Calculated properties

α-cristobalite SiO2(101) surface with a coverage of 4.9 F/nm², etch step (*O)SiF3 + HF(g) + NH3(g) → *OH + NH3(g) + SiF4(g) (HF breaking the last Si-O back bond, with NH3 as the proton's relay; once the site has reacted with 2 HF), 1.63 nm² cell by transition-state theory on r2SCAN+rVV10 (remark: this method missed its lab check on barriers; a barrierless path may exist; a higher saddle may lie on the way; the products lie above the transition state; the saddle covers only a later part of the step) → log10 of the barrier-crossing rate constant in s⁻¹ from the path's initial state at 25 °C 5.7, log10 of the barrier-crossing rate constant in s⁻¹ from the path's initial state at 250 °C 8.8, log10 of the barrier-crossing rate constant in s⁻¹ from the path's initial state at 600 °C 10.5